LDA on PBEsol geometries predicts that randomly distributed substitutional Al on Sc sites in AlSc in No. 221 (concentration 12% on the scandium sublattice, 6.1 per 100 sites overall) (remark: many defects may have changed form on relaxing; a cell changed shape, which a film might not allow) has a density of states at the Fermi level of 0.55 states/(eV atom).
DLPNO-CCSD(T)/CBS//B3LYP-D4 plus ωB97M-V/SMD solvation gives the breaking of the Si-O bond in a cluster model of SiO2, Si(OH)3-OSi(OH)3, on reaction with HF in the aqueous phase (microsolvated by 3 extra waters, 1 mol/L etchant, associative route) (remark: this method missed its lab check; the change with temperature is unreliable) a base-10 logarithm of the per-bond Eyring rate in s⁻¹ at 80 °C and an etchant concentration of 1 mol L⁻¹ of 0.6.
B2GP-PLYP-D3(BJ)//ωB97X-D3(BJ) predicts that electron-impact ion-pair formation from gas-phase GaBr3(C2H4) giving GaBr2(C2H4)⁺ and Br⁻ (remark: not checked against measurements) has a thermochemical threshold E_th(0 K) of 7.20 eV.
DFT-LDA gives O-deficient t-HfO2 (P42/nmc) with 3.12% of O sites vacant and uncompensated (lattice-matched to the (001) plane of the polar phase at 0% biaxial strain, in its own lowest-energy orientation, Hf32O62 supercell) (remark: not checked against measurements) a minimum pseudocubic lattice parameter of 4.974 angstrom, a second-longest pseudocubic lattice parameter of 4.988 angstrom and a longest cell edge in the pseudocubic setting of 5.182 angstrom.